* GaAlN2 in Pmc21, (010) surface, 5.5 Å film: PBE electron affinity 3.5 eV
* yttrium scandium nitride (YSc2N3) in Pmmm, orthorhombic: HSE06 calculated widest gap near the Fermi level 0.910 eV, calculated gap between filled and empty levels 0.910 eV
* Co3NiSi8 in Cmmm: r2SCAN density of states within about 0.4 eV of the Fermi level 0.255 states/eV per atom
* niobium phosphide (NbP) in I4_1md, tetragonal, (100) surface plane, 10.0-Å-thick slab: r2SCAN work function 4.7 eV
* Ga2AlAs2Sb in P3m1, (11-20) surface, 10.4 Å film: HSE06 electron affinity 4.0 eV
* Ag-In compound AgIn, (100) thin film, ca. 7 Å thick, in the ordered crystal's own setting: rev-vdW-DF2 work function 4.3 eV
* cadmium aluminum selenide (CdAl2Se4) in Fd-3m, cubic, neutral Cd vacancy, 28-atom supercell, referenced to the pure elements: PBE defect formation energy 2.8 eV
* L11 AgSbTe2, neutral Te vacancy, 28-atom supercell, referenced to the pure elements: MACE-MPA-0 (machine-learned potential) defect formation energy 1.3 eV
* ordered Sn0.5Ge0.5Se2 in P2/m, monoclinic, two-dimensional (2D) nanosheet, 2 monolayers: PBE+D3(BJ) ionization energy 5.5 eV
* BiSb3SeTe5 in Cm, monoclinic, (010) surface plane, 6.4-Å-thick slab: HSE06+D3(BJ)-ATM calculated band gap 0.0 eV
* manganese nickel silicide (MnNi2Si), (110) thin film, ca. 8 Å thick: PBE density of states within about 0.2 eV of the Fermi level 0.606 states/eV per atom, spin polarisation near the Fermi level -8.99 %, largest spin moment on one atom 3.791 μB
* ZrTiNiSi3 in Amm2: PET-OMat-S (machine-learned potential) volume 15 Å³/atom
* 2H-CuInO2 in P63/mmc: LDA calculated widest gap near the Fermi level 0.361 eV, calculated gap between filled and empty levels 0.361 eV
* Al3B2P2As3 in R3m, (11-20) surface, 7.5 Å film: MACE-MPA-0 (machine-learned potential) surface energy 0.5 J/m2
* tetragonal PdO in P4_2/mmc, tetragonal, neutral O interstitial, 32-atom supercell: r2SCAN (remark: doubtful: the moment doesn't fit the electron count, so bands are partly filled on this k-mesh) net spin moment of the cell 1.002 μB, largest spin moment on one atom 0.208 μB
* Ti-Al compound TiAl2, (010) thin film, ca. 12 Å thick: PBE work function 4.3 eV
* ordered Ta0.25Nb0.75As0.25P0.75 in Cm, monoclinic, (010) surface plane, 8.4-Å-thick slab: optB88-vdW density of states within about 0.2 eV of the Fermi level 0.625 states/eV per atom
* Sn2SbBr in P-6m2: r2SCAN volume 32 Å³/atom
* GdYN2 in P4/mmm: PBEsol lowest optical phonon at the zone centre (negative if imaginary) 142.9 cm⁻¹
* GeSb2Se2Te2 in R-3m, rhombohedral, (10-11) surface plane, 10.6-Å-thick slab: LDA ionization energy 4.7 eV
* MgCd2ZnTe4 in Cm, (010) surface, 4.6 Å film: PW91 ionization energy 5.6 eV
* GeTiO4 in P-42_1m, tetragonal, Nb replacing Ti, 1 out of 4: PBE net spin moment of the cell 0.969 μB, largest spin moment on one atom 0.188 μB
* InGaAl8As10 in P1: HSE06 calculated widest gap near the Fermi level 2.033 eV, calculated gap between filled and empty levels 2.033 eV
* WSe2, V substituting for W in a sheet, 1 in 12: LDA calculated widest gap near the Fermi level 1.570 eV, calculated gap between filled and empty levels 0.000 eV